Simulation summary

We ran r2SCAN+rVV10 on the band of the C-C stretch of CH bonded to two C and Ru (the lower in wavenumber of 2 such; one mode per cell) at the reacting site before the step O-Ru(C5H5)* + H2O + H2O → O-Ru(OH)* + CpH + H2O (earlier: RuCp2 binds at O-H and loses Cp as CpH) on α-cristobalite SiO2(101) surface with 4.9 single silanol groups per nm² (1.6 nm² cell) and found that its mean bond length ⟨r⟩ of the stretching bonds is 1.435 Å, its k_∥ (Cartesian, interatomic, along the bond) is 27.6 eV/Å² and its contribution of the assigned motion to the band is 77 %.